rev-vdW-DF2 run on an adlayer of atomic Cl on Al-terminated RuAl(100), 1.07 nm² cell finished: work function (11.2 per nm²) = 6.34 eV, mean Bader charge per adsorbate (11.2 per nm²) = -0.76 e
r²SCAN run on CoSi (cobalt monosilicide) (space group P2_13, cubic), free-standing (100) slab, 0.44 nm thick,, 8 atomic layers, both faces Co/Si-terminated and cut 0.87 Å above the next Co/Si layer (remark: this method missed its lab check on elements' work functions; the relaxation wasn't fully converged; magnetic here, unlike the bulk, perhaps spuriously) finished: work function = 4.72 eV
r²SCAN+rVV10 run on I-adsorbed Ir(111) (θ = 5.2 I/nm², initially adsorbate-free surface), 0.76 nm² cell (remark: this method missed its lab check on level shifts) finished: work function = 4.04 eV, change in work function from the unmodified surface = -1.61 eV
rev-vdW-DF2 run on CH3C adlayer on the N/Ti-terminated TiN(100) surface, 1.07 nm² cell finished: work function (4.7 per nm²) = 3.36 eV, mean Bader charge per adsorbate (4.7 per nm²) = -0.23 e, work function (5.6 per nm²) = 3.41 eV, mean Bader charge per adsorbate (5.6 per nm²) = -0.23 e, work function (6.5 per nm²) = 3.41 eV, mean Bader charge per adsorbate (6.5 per nm²) = -0.23 e